Simulation summary

We ran ωB97M-V//ωB97X-D3(BJ) on the gas-phase dissociative electron attachment e⁻ + Zn(dmp)2 → Zn(dmp) + dmp⁻ (dmp: 3-dimethylaminopropyl) (remark: not checked against measurements) and found that its thermodynamic threshold energy at 0 K is 3.35 eV.

We ran r²SCAN+rVV10 on a single NO molecule on freestanding graphene with a pore formed by removing one six-carbon ring and capping each of the 6 edge atoms with one H (remark: r2SCAN+rVV10 missed its lab check on the few such cases measured) and found that its energy of the penetration transition state with respect to the free gas is 1.25 eV and its adsorption energy at the physisorption minimum (negative for binding) is -0.182 eV.

We ran HSE06 on r²SCAN geometries on an In atom (bonded to 5 O; 3.83 Å from the defect) at an O vacancy (charge +2; the missing O was bonded to 3 In and 1 Ga; nearest metals Ga at 2.0 Å, In at 2.3 Å, In at 2.7 Å, In at 2.8 Å and In at 3.1 Å) in amorphous oxide of In and Ga in the atomic ratio 3:1 (remark: such values missed their lab check, which had only other elements; a learned potential made the glass) and found that its ¹¹⁵In quadrupole coupling C_Q (eQV_zz/h) is -284 MHz.

When the aqueous reaction in which water, with the aid of HF, breaks the Si-Br bond on post-halogen-etch silicon (modeled as the cluster Si(SiH₃)₃-Br) (explicit solvation by 3 further H2O, 1 mol dm⁻³ etchant, by an associative mechanism) is calculated with LC-ωPBE-D3(BJ)/SMD//B3LYP-D4 (remark: this method missed its lab check; the change with temperature is unreliable; another of the molecules may react from a side branch more easily; rough, as its top isn't a saddle), the log10 of the reaction rate per bond in 1/s from the Eyring equation at 80 °C with 1 M etchant is 5.7.

When an ordered monolayer of the sulfonic acid C4H10O3S (R-SO3H → RSO3* + H*, R = butyl, H* on a surface anion) on clean RuO₂(110) surface (surface density 2.55 molecules per nm², 1 in each cell) is calculated with optB88-vdW on rev-vdW-DF2 geometries (remark: not checked against measurements; r2SCAN+rVV10's magnetism here may be an artefact; without spin, though the layer may be magnetic), the energy of reaction per attached molecule starting from the unfunctionalised substrate and the gas (negative if downhill) is -3.65 eV.

When an O atom (bonded to 1 In, 1 Ga and 2 Zn; 2.90 Å from the defect) at interstitial H (charge -1; as H on metal; nearest metals In at 1.8 Å, In at 1.9 Å, Zn at 2.7 Å, Zn at 3.0 Å and In at 3.2 Å) in amorphous mixed oxide of indium, gallium and zinc in the atomic proportions 2:1:1 is calculated with r2SCAN (remark: not checked against measurements; a learned potential made the glass; usually not the lowest form at this charge; without the cell's charged background, about 0.2 eV higher per unit of positive charge; with the core hole its sign may differ), the initial-state ΔBE(O 1s) vs. the O mean in the defect-free film is -0.24 eV and the initial-state O 1s core-level shift (CLS) from the same atom's binding energy in the pristine structure is 0.04 eV.

When the gas-phase dissociative ionization e⁻ + VH(NHMe)3 → VH(NHMe)2⁺ + NHMe + 2 e⁻ is calculated with ωB97M-V//ωB97X-D3(BJ) (remark: not checked against measurements), the thermodynamic threshold energy at 0 K is 10.02 eV.

When an aluminum antisite on the nitrogen site in w-AlN (spin state with total moment 3 μB for defect charge +1 and 2 μB for defect charge 0) is calculated with DD-r²SCAN (remark: such values missed their lab check), the 0 K emission peak width (FWHM) for capture of a VBM hole by the 0 charge state is 0.49 eV.